Calculated properties

Task: estimate the ωB97X-D3(BJ) result for the TS of the ligand exchange CrO2Cl2(g) + Zn(C2H5)2(g) → CrO2(C2H5)Cl(g) + Zn(C2H5)Cl(g) (on the singlet surface).
Answer: length of the breaking Cr–Cl bond 2.19 Å, MBO(Cr–Cl) for the breaking bond 0.92, length of the breaking Zn–C bond 2.02 Å, MBO(Zn–C) for the breaking bond 0.77, Cr-C distance (forming bond) 2.88 Å and Mayer bond order of the developing chromium–carbon bond 0.27

Task: estimate the ωB97X-D3(BJ) result for the gas-phase formation of CrH(O)2Cl and AlH2Cl from CrO2Cl2 and AlH3 via ligand exchange.
Answer: Cr–Cl interatomic distance for the bond that reacts in the first reactant 2.11 Å, Mayer bond index for the Cr-Cl bond that reacts in the first reactant 1.05, Hirshfeld charge of Cr in the first reactant 0.70 e, r(Al-H) for the reacting bond of reactant 2 1.59 Å, Al-H Mayer BO (reacting bond, reactant 2) 0.95 and Hirshfeld charge of the aluminum atom in the second reactant 0.49 e